Q: What does r2SCAN with HSE06 band edges give for a native strontium interstitial (Srᵢ) in Sr₂Zr₇O₁₆ (space group R3̄, #148)?
A: The unpaired electron number in the q = +2 state is 0.00, the unpaired electron number in the q = +1 state is 1 and the unpaired electron number in the q = 0 state is 0.00.

Q: What does r2SCAN with HSE06 band edges give for N on S's site in BiCu3S3 (space group P212121) (site 4a at 0.1 0.83 0.06)?
A: The unpaired electron number in the q = 0 state is 1 and the unpaired electron number in the q = -1 state is 0.00.

Q: What does r2SCAN with HSE06 band edges give for vanadium at the cadmium position in Cd₂BeO₃ (space group Cmc2₁, #36) (remark: further charges may be stable)?
A: The unpaired electron number in the q = +3 state is 0.00 and the unpaired electron number in the q = +2 state is 1.

Q: What does r2SCAN with HSE06 band edges give for vanadium at the hafnium position in ferroelectric orthorhombic HfO₂ (remark: further charges may be stable)?
A: The unpaired electron number in the q = +1 state is 0.00, the unpaired electron number in the q = 0 state is 1, the unpaired electron number in the q = -1 state is 2 and the unpaired electron number in the q = -2 state is 3.

Q: What does r2SCAN+rVV10 with HSE06 band edges give for a native oxygen interstitial (Oᵢ) in PdSeO₃ (space group C2/m, #12) (remark: further charges may be stable)?
A: The unpaired electron number in the q = +1 state is 1, the unpaired electron number in the q = 0 state is 0.00 and the unpaired electron number in the q = -1 state is 1.

Q: What does r2SCAN with HSE06 band edges give for interstitial Li in SrSeO3 (space group P21/m) (remark: further charges may be stable)?
A: The unpaired electron number in the q = +1 state is 0.00 and the unpaired electron number in the q = 0 state is 1.

Q: What does r2SCAN+rVV10 with HSE06 band edges give for lithium at the calcium position (Li_{Ca}) in SrCa₂Te₃ (space group Immm, #71) (remark: further charges may be stable)?
A: The unpaired electron number in the q = 0 state is 1 and the unpaired electron number in the q = -1 state is 0.00.

Task: estimate the r2SCAN with HSE06 band edges result for chromium at the vanadium position (Cr_{V}) in tetragonal LaVO₄ (space group I4₁/amd, #141) (remark: Its formation energy is below zero at every Fermi level, so either the crystal takes up this defect in bulk, or a competing phase that would limit it isn't listed).
Answer: unpaired electron number in the q = +1 state 0.00, unpaired electron number in the q = 0 state 1 and unpaired electron number in the q = -1 state 2

Task: estimate the r2SCAN with HSE06 band edges result for iron at the bismuth position (Fe_{Bi}) in Ag₃BiCd₂O₆ (space group C2/m, #12).
Answer: unpaired electron number in the q = 0 state 3

Task: estimate the r2SCAN with HSE06 band edges result for interstitial S in AgCuS (space group Pnma).
Answer: unpaired electron number in the q = 0 state 0.00, unpaired electron number in the q = -1 state 1 and unpaired electron number in the q = -2 state 0.00

Q: What does r2SCAN+rVV10 with HSE06 band edges give for a missing tellurium atom (v_{Te}) in MoTe₂ (space group P6̄m2, #187) (site 2g at 0 0 0.4)?
A: The unpaired electron number in the q = 0 state is 0.00, the unpaired electron number in the q = -1 state is 1 and the unpaired electron number in the q = -2 state is 0.00.

Q: What does r2SCAN with HSE06 band edges give for a missing indium atom (v_{In}) in chalcopyrite InGaP₂?
A: The unpaired electron number in the q = +3 state is 0.00, the unpaired electron number in the q = +1 state is 0.00, the unpaired electron number in the q = -1 state is 0.00, the unpaired electron number in the q = -2 state is 1 and the unpaired electron number in the q = -3 state is 0.00.